Calculated properties

Calculations on a Pca2_1 Hf0.5Zr0.5O2 (111) slab in vacuum (5 cation layers) (polarization along c, alternating Hf/Zr cation planes, 45 Å² surface cell with 4 O added per face in a peroxo configuration) with r²SCAN+rVV10 (remark: not checked against measurements) yield a relative polar displacement (film center/bulk, along P_bulk) of 72 %, a size of the in-plane polar shift between the cation and anion sublattices in the middle of the film of 0.210 angstrom and a polar shift of the cation sublattice against the anion sublattice at the slab center, toward the positive face of 0.057 angstrom.